r2SCAN gives the ordered Ba0.25Sr1.75GaNbO6 (11-21) surface (space group P3m1) a γ_surf of 1.27 J m-2.
r2SCAN+rVV10 predicts that the Sr2HfTaO6 (100) surface (space group P2_1/c) has a γ_surf of 1.52 J m-2.
r2SCAN gives the Fe4CoGa2 (01-18) surface (space group R-3m) a γ_surf of 1.86 J m-2.
r2SCAN gives the Nb3W (011) surface (space group Pmma) a γ_surf of 2.75 J m-2.
r2SCAN+rVV10 predicts that the ordered GaSb0.75As0.25 (100) surface (space group P-43m) has a γ_surf of 0.86 J m-2.
r2SCAN gives the BeAl2S4 (111) surface (space group Fd-3m) (remark: may be polar) a γ_surf of 1.24 J m-2.
r2SCAN+rVV10 gives the AgAuIn2S4 (001) surface (space group I-42m) (remark: may be polar) a γ_surf of 0.98 J m-2.
r2SCAN+rVV10 predicts that the C49-TiSi2 (150) surface has a γ_surf of 1.99 J m-2.